Crystal & System & Functional & Remark & Stable charge across the gap of amorphous In2O3 [e] \\
\hline
missing O atom near the interface of amorphous HfO$_2$ with amorphous In$_2$O$_3$ & d = 2.4 Å from interface 1 into a-In$_2$O$_3$, local coordination 4 × In & TASK & one site in one model; shallow levels aren't counted; a lower structure may be missing & 2 \\